Computed values

Within r2SCAN, the O interstitial near the amorphous Al<sub>2</sub>O<sub>3</sub>/bixbyite In<sub>2</sub>O<sub>3</sub>(001) interface (0.0 Å into the amorphous Al2O3 from interface 2, bonded to 1 Al + 1 In + 1 O at charge +2, bonded to 4 In at charge -2) (remark: one site in one model; a metastable level in HSE06; the glass itself may hold the carrier; the same calculation in HSE06 missed its lab check) is found to have an ε(+1/0) relative to the valence band maximum of bixbyite In<sub>2</sub>O<sub>3</sub> of 0.63 eV.